First-principles data

1. MgCd<sub>5</sub>S<sub>3</sub>Se<sub>3</sub> (P3m1): PBEsol formation enthalpy -0.7 eV per atom
2. HfNb2V3N6 (P3m1): SevenNet-0 (machine-learned potential) formation enthalpy -1.1 eV per atom
3. Mo2SSe2Te (P3m1): PBE+D3(BJ) formation enthalpy -0.6 eV per atom
4. RuCu (C2/m): MACE-MPA-0 (machine-learned potential) formation enthalpy 0.2 eV per atom
5. HfZrGe2O8 (Cm): MACE-MPA-0 (machine-learned potential) formation enthalpy -2.6 eV per atom
6. Co<sub>3</sub>PdGeSi<sub>3</sub> (Pm): PBEsol formation enthalpy -0.5 eV per atom
7. SiGe5P8 (Pm): PET-OMat-S (machine-learned potential) formation enthalpy 0.2 eV per atom
8. Al<sub>3</sub>N<sub>2</sub>P (Amm2): PBE+D3(BJ)+SOC (remark: doubtful: it includes the strain energy of another functional's geometry) formation enthalpy -0.2 eV per atom